DFT results

At the r²SCAN level, Rb2Pd3S4 (space group Fmmm) shows a r2SCAN gap without SOC of 1.35 eV.

At the r²SCAN level, Nb21S8 (space group I4/m) shows a mean Bader charge on niobium atoms of 0.55 e and a mean Bader charge on sulfur atoms of -1.44 e.

At the r²SCAN level, orthorhombic N4PtTi6 (space group Cmcm, #63) shows an unscreened plasma energy of the conduction electrons of 3.19 eV, a minimum unscreened plasma energy over polarizations of 2.02 eV, a position of the lowest plasmon resonance of 11.86 eV, a plasmonic figure of merit −ε′/ε″ at 633 nm of 0.26, a solar absorptivity of the opaque material of 39 % and a light transmittance τv of a 10 nm layer of 28 %.

According to r2SCAN shifted to the HSE06 gap, hexagonal H13Mg4NaOs2 (space group P63/mmc, #194) has a direct absorption onset at α = 1 μm⁻¹ of 4.83 eV, a theoretical onset energy in excess of the band gap Eg of 0.29 eV, a direct absorption onset at α = 10 μm⁻¹ of 5.40 eV, an α at 589 nm (direct transitions only) of 0.00 per μm and an ideal solar cell efficiency for a 0.5 μm thick absorber with direct absorption only of 0.0 %.